With r²SCAN, we obtain for Si (Fd-3m, no. 227) (in uniaxial strain normal to (100), lateral lattice held) an energy relative to the unstrained structure at 18% tensile strain of 298.5 meV per atom, an energy relative to the unstrained structure at 21% tensile strain of 394.3 meV per atom, an energy relative to the unstrained structure at 24% tensile strain of 498.2 meV per atom, an energy relative to the unstrained structure at 27% tensile strain of 607.4 meV per atom, an energy relative to the unstrained structure at 30% tensile strain of 719.6 meV per atom and an energy relative to the unstrained structure at 33% tensile strain of 832.8 meV per atom.

Calculations on F_O–N_i in baddeleyite-type HfO2 (charge +1, spin 1/2, on the O site with 3 Hf at a mean 2.08 Å, about C1 symmetry, nucleus: Hf with 6 O at 2.11 to 2.21 Å, 1 N at 2.20 Å and 1 F at 2.26 Å, 2.2 Å from the atom with the most spin) with HSE06 (remark: this charge is never the stable one; the isotropic part lacks core polarization) yield a ¹⁷⁷Hf Fermi contact hyperfine interaction of -12.8 MHz and a ¹⁷⁷Hf dipolar HFC A_dip (A∥ = A_iso + 2A_dip) of 0.58 MHz.

With r²SCAN, we obtain for an O atom (bonded to 1 In, 2 Ga and 1 Zn; 3.70 Å from the defect) at an O vacancy (charge +2; the missing O was bonded to 2 In and 2 Zn; nearest metals Zn at 2.2 Å, In at 2.3 Å, In at 2.4 Å, Zn at 2.5 Å and Zn at 3.4 Å) in InGaZnO4 in the amorphous phase (remark: such values missed their lab check; a learned potential made the glass) a ¹⁷O C_Q of 3.22 MHz and a ηQ of 0.70.

Calculations on gaseous AlEt2 with PBE0-D3(BJ) yield a r(Al-C) between the central atom and the ligand of 1.980 angstrom, an IAO charge on the central Al of 0.71 e and a q(Al) of the central atom from Bader analysis of 1.47 e.

With r²SCAN, we obtain for O_i in zinc-blende Si0.5Ge0.5 (an ordered alloy, charge 0, Cs symmetry, local vibrational mode: the 2nd highest of 2) a Δω_harm (¹⁶O → ¹⁸O at the defect O) of -8.6 cm-1 and a ²⁸Si→³⁰Si isotope shift of the harmonic frequency for one Si atom 1.61 Å from the defect's O of -8.0 cm-1.

With ωB97M-V//ωB97X-D3(BJ), we obtain for the gas-phase dissociation SiCpH2 → SiCpH + H (remark: not checked against measurements) a D_0 of 2.04 eV.

With transition-state theory on r2SCAN+rVV10, we obtain for the reaction C7H18NO2Si* + H* → C3H9N + C4H10O2Si* at a full inhibitor layer of (3-aminopropyl)triethoxysilane (bound by APTES + H* → SiC7H18NO2* + C2H6O; 1.4 per nm²) on amorphous SiO2 with 4.1 OH per nm² (1.45 nm² cell) (remark: this method missed its lab check on layers' densities and losses; a higher saddle may lie on the way; one patch of a glass that a learned potential made; the saddle covers only part of the step; the slab has a lower form) an Arrhenius activation energy for the forward reaction (250 °C) of 2.45 eV, a log10 of the forward pre-exponential factor (in s⁻¹) at 250 °C of 14.1, a log10 of the forward reaction rate constant in s⁻¹, T = 250 °C of -9.5 and a log10(k_rev/s⁻¹) at 250 °C of -4.9.

Calculations on CC(O)CHC(C)O(a) → CC(O)CHCO(a) + C(a) on the molybdenum (111) surface with rev-vdW-DF2 (remark: this method missed its lab check) yield an activation energy from the adsorbed reactant of 0.93 eV.

With r2SCAN with HSE06 band edges, we obtain for Sb_Zr in m-ZrO2 (remark: such peaks were too low in GaN; this method missed its lab check on levels) an emission maximum assuming radiative hole capture by a center of charge -1 of 1.99 eV.

With transition-state theory on optB88-vdW//r2SCAN+rVV10, we obtain for the reaction [CH3O3S]* + MoCl5 → Cl* + [CH3O3S]MoCl4 at a full inhibitor layer of methanesulfonic acid (bound by MeSO3H + NH2* → CH3SO3* + NH3; 3.4 per nm²) on amorphous Si3N4 with 4.3 NH2 and 4.3 NH per nm² (1.16 nm² cell, gas at 10 Pa) (remark: not checked against measurements; its edge-sharing tetrahedra may be unusually reactive; one patch of a glass that a learned potential made; the slab has a lower form; with estimated vibrations) a log₁₀ of the net reaction rate per surface site (s⁻¹) at 250 °C, side reactions ignored of -14.7, a log₁₀ of the net reaction rate per surface site (s⁻¹) at 400 °C, side reactions ignored of -11.9 and a log₁₀ of the net reaction rate per surface site (s⁻¹) at 550 °C, side reactions ignored of -10.1.

Calculations on the reactant complex of the gas-phase protolysis AlH(CH3)2 + HCOOH → AlH(HCOO)(CH3) + CH4 (singlet) with ωB97M-V//ωB97X-D3(BJ) (remark: not checked against measurements) yield a H_rel (298 K, separated reactants as zero) of -81.9 kJ/mol.

With r²SCAN, we obtain for the germanium recoil atom in Ge (Fd-3m, no. 227) (bonded to 4 Ge, 144-atom cell at 0 K, kicked along [-0.04 -0.73 1], 35° from pointing at a bonded neighbour, on a line that passes 0.6 Å from the Ge atom 4.0 Å ahead, one trajectory after a recoil of 51.4 eV) (remark: not checked against measurements) a stored energy of the relaxed damage of 6.24 eV.

With r2SCAN+rVV10, we obtain for anatase TiO2 with 2 In for Ti and 2 Cl for O in 8 formula units (lowest arrangement found, stress-free, space group Cm) (remark: not checked against measurements; the anatase cell is probably only metastable) a relative contribution of O orbitals to the VB edge of 0.74, a relative contribution of Cl orbitals to the VB edge of 0.21, a Ti character of the CBM of 0.95 and an O character of the CBM of 0.05.

With ωB97M-V with measured sublimation enthalpies and rev-vdW-DF2's formation energy of the solid, we obtain for the reaction Ni(acac)2(g) + 2 SiH3N(CH3)2(g) → NiSi2(s) + 2 CH3NCH2(g) + 3 C2H2(g) + 4 CO(g) + 8 H2(g) (acac: acetylacetonate) (remark: this method missed its lab check) a heat of reaction at 298 K (ΔH) of 12.00 eV.

Calculations on tetragonal P42/nmc ZrO2 with Si substituting 6.25% of the cations (clamped to the polar phase's (001) plane at -2% biaxial strain, in its own lowest orientation, one quasi-random Zr30Si2O64 cell) with PBEsol (remark: the same calculation in r2SCAN+rVV10 missed its lab check) yield a ⟨ε^S⟩, static relative permittivity of 36.5, a static ε^S33 in the film frame, with the fourfold axis in the film plane of 45.2, a lowest principal clamped static permittivity ε^S of 20.8, an intermediate principal component of the static permittivity tensor (clamped) of 41.3 and a highest principal static k value at fixed strain of 47.4.

With r2SCAN-D4/SMD//B3LYP-D4, we obtain for the aqueous oxidation of the Si-Si bond of SiH(OSiH3)(SiH3)-SiH3 (a cluster model of silicon's native oxide) by peracetic acid (3 further explicit waters, etchant at 1 mol/L, multistep oxidation) (remark: this method missed its lab check) a Gibbs free energy of activation ΔG‡ at 25 °C for the greatest climb from the reactants or any previously reached minimum of 53.8 kJ/mol and a log₁₀(k_TST/s⁻¹) per bond (25 °C, [etchant] = 1 M) of 3.4.

With detailed balance with unit sticking on rev-vdW-DF2, we obtain for AlH3 on the mixed aluminum/nickel-terminated NiAl (110) surface (remark: this method missed its lab check on binding energies) a log10 of the rate constant for desorption in s⁻¹ at 200 °C of -5.3, a log10 of the rate constant for desorption in s⁻¹ at 300 °C of -1.5 and a log10 of the rate constant for desorption in s⁻¹ at 400 °C of 1.1.

With r²SCAN, we obtain for interstitial Co in amorphous InGaZnO4 (charge +3, Fermi level at mid-gap, mean over cells' lowest sites) (remark: not checked against measurements; a learned potential made the glass) an E_sol (ref. bulk Co) of -1.53 eV and a formation energy with μ_Co set to the energy of an isolated Co atom of -6.16 eV.

With r2SCAN+rVV10, we obtain for layered hexagonal ZnO with buckling suppressed by constraint (clamped to the wurtzite phase's (0001) plane at -3% biaxial strain) (remark: not checked against measurements) a total energy relative to the wurtzite-structure film of 469.0 meV per formula unit.

With transition-state theory on HSE06-D3(BJ)//r2SCAN+rVV10, we obtain for the reaction N-H* + Si2H6 → N-SiH2(SiH3)* + H2 on amorphous Si2N2O (1.7 NH2/nm², 3.4 OH/nm², 3.4 NH/nm²) (1.18 nm² cell, gas at 10 Pa) (remark: r2SCAN+rVV10 missed its lab check on sticking probabilities; its edge-sharing tetrahedra may be unusually reactive; one patch of a glass that a learned potential made; the slab has a lower form; with estimated vibrations) a log₁₀ of the net reaction rate per surface site (s⁻¹) at 150 °C, side reactions ignored of -12.5, a log₁₀ of the net reaction rate per surface site (s⁻¹) at 250 °C, side reactions ignored of -10.2, a log₁₀ of the net reaction rate per surface site (s⁻¹) at 350 °C, side reactions ignored of -8.7 and a log₁₀ of the net reaction rate per surface site (s⁻¹) at 450 °C, side reactions ignored of -7.5.

Calculations on an isolated pair of neutral Sn and W atoms (lowest electronic state found) with scalar-relativistic r2SCAN yield a HOMO energy at 0.9 Å of -5.04 eV, a HOMO energy at 1 Å of -4.95 eV, a HOMO energy at 1.1 Å of -4.94 eV, a HOMO energy at 1.2 Å of -5.26 eV, a HOMO energy at 1.3 Å of -4.74 eV and a HOMO energy at 1.4 Å of -3.94 eV.

Calculations on H atom transfer from adsorbed CHCHCHCCH to the Si-terminated NbSi2(10-12) surface, leaving CHCCHCHC* with harmonic transition-state theory on r2SCAN+rVV10//rev-vdW-DF2 (remark: the same calculation in rev-vdW-DF2 missed its lab check on barriers) yield a log10 kf(200 °C) in s⁻¹ of 5.0, a log10 kf(300 °C) in s⁻¹ of 6.4, a log10 kf(400 °C) in s⁻¹ of 7.5 and a common logarithm of the rate constant of the back reaction in s⁻¹ per site, at 300 °C and unit coverages of 4.9.

Calculations on IF(g) + e⁻ → I(g) + F⁻(g) with ωB97M-V//ωB97X-D3(BJ) (remark: not checked against measurements) yield an Eth (thermochemical, 0 K) of -0.68 eV.

Calculations on RuCl(NH2)⁺ formation from gas-phase RuCl2(NH2) (e⁻ + RuCl2(NH2) → RuCl(NH2)⁺ + Cl + 2e⁻) with CCSD(T)//ωB97X-D3(BJ) (remark: not checked against measurements) yield an Eth (thermochemical, 0 K) of 11.52 eV.

With r2SCAN on r2SCAN+rVV10 geometries, we obtain for a C atom (bonded to 2 H, O and C) of intact adsorbed EtOH on bare Co(0001) surface (coverage 1.19 per nm²) a Bader effective charge of carbon in the ground state of 0.48 e, a q_Bader(C) with the core hole (hole charge included) of -0.63 e and a number of electrons gained by the adsorbate on core-hole formation from Bader analysis, which overestimates the charge transfer of 0.39.

With harmonic transition-state theory on optB88-vdW//rev-vdW-DF2, we obtain for c-[CCCH2CH2CCHCH2CH2]* + O* → c-[CCCH2CH2CHCCH2CH]* + OH* on Ir(211) (remark: the same calculation in rev-vdW-DF2 missed its lab check on barriers; the barrier may be too low, as DFT didn't follow the whole path) a log₁₀(k1/s⁻¹), forward step, per site with θ = 1 for each adsorbed reactant, T = 200 °C of -9.8, a log₁₀(k1/s⁻¹), forward step, per site with θ = 1 for each adsorbed reactant, T = 300 °C of -5.8, a log₁₀(k1/s⁻¹), forward step, per site with θ = 1 for each adsorbed reactant, T = 400 °C of -3.0 and a common logarithm of the rate constant of the back reaction in s⁻¹ per site, at 300 °C and unit coverages of -5.4.

Calculations on the reaction Zn(C2H5)2(g) + H* → ZnC2H5* + C2H6(g) (exchange with a surface group; the molecule's C atom bonds to the surface group's H atom, and the rest of the molecule stays on the surface) at a surface P atom on H-capped InP(001)-2×2 (one H on each dimer, 1.39 nm² cell) with r2SCAN+rVV10 yield a transition-state interatomic distance of the C–H bond made in the reaction of 1.58 angstrom, a d(Zn–C) at the TS (bond cleaved) of 2.12 angstrom, a d(P–H) at the TS (bond cleaved) of 1.69 angstrom and a lower bound on the imaginary frequency of the transition state of 1040 cm-1.

With r2SCAN + transition-state theory, we obtain for O vacancy in amorphous In–Ga–Zn–O with a cation ratio In:Ga:Zn of 4:1:1 (174-atom sample no. 1) (remark: a learned potential made the glass; not checked against measurements) an Ea from an Arrhenius fit of the defect diffusivity over 100–400 °C, charge state +2 of 1.23 eV and a common logarithm of the pre-exponential diffusion constant D₀ in cm² s⁻¹, charge state +2, 100 to 400 °C of -1.5.

Calculations on TiSi2 (Cmcm, no. 63) with PBEsol + defect scattering theory (remark: not checked against measurements; this defect holds the excess only above a site fraction of about 8e-04 at 400 °C) yield a residual resistivity per at.% of excess Ti (dilute limit, with Ti on Si's site as the compensating defect, at the 4c Si site whose nearest neighbor is Si at 2.38 Å) of 39.1 μΩ cm.

Calculations on B_Ga–V_Ga in GaN (charge -3, C1 symmetry, local vibrational mode: the 3rd highest of 6 found about its light atoms, in a phonon gap) with r²SCAN (remark: the defect has a further local mode, which wasn't calculated; further local modes may be missing) yield a proportion of the vibrational mode's kinetic energy localised on the boron of the defect of 0.40, a fractional contribution to the mode's kinetic energy from the larger contributor of 2 nitrogen atoms 1.70 Å from the defect's boron of 0.19, a fraction of the mode's kinetic energy on one N atom 1.73 Å from the defect B atom of 0.11, a mode kinetic energy fraction on N at 1.70 Å from the defect B atom (lower value of 2 such neighbors) of 0.09, a fraction of the mode's kinetic energy on one N atom 1.51 Å from the defect B atom of 0.02 and an inclination to the c axis of the motion of the boron atom in the defect of 80 degrees.

With ωB97M-V//ωB97X-D3(BJ), we obtain for the gas-phase dissociation InMe2(NSi2H6)⁻ → InMe2 + NSi2H6⁻ (remark: not checked against measurements) a dissociation energy D_0 of 1.57 eV.

With PBEsol on HSE06 geometries, we obtain for Mg on Al's site in wurtzite AlN (P63mc) (charge 0, spin 1/2, about C3v symmetry, nucleus: N with 3 Al at 1.84 to 1.88 Å and 1 Mg at 1.99 Å, 3.33 Å from the atom with the most spin, mean of 3 alike) a ¹⁴N Fermi contact hyperfine constant of 0.81 MHz, an axial part b of the ¹⁴N hyperfine interaction (A∥ = a_iso + 2b) of 2.39 MHz and a N↑ − N↓ in the atom's Voronoi cell of 0.048 electrons.